First-principles data

Crystal & Theory & Shear modulus [GPa] & E [GPa] \\
\hline
L10 FeNi & DFT (PBE) & 91 & 236 \\